the Bethe-Salpeter equation for an X-ray absorption spectrum (on r2SCAN's bands) run on (NO)(BF₄) (Cm) finished: X-ray absorption cross section at the first maximum of the nitrogen K edge from the Bethe–Salpeter equation = 16.527 Mb
DD-r2SCANH with spin-orbit coupling run on defect chalcopyrite HgGa₂Se₄ finished: theoretical energy gap = 2.0 eV; vs measured: band gap = 1.95 eV (defect chalcopyrite, 298 K)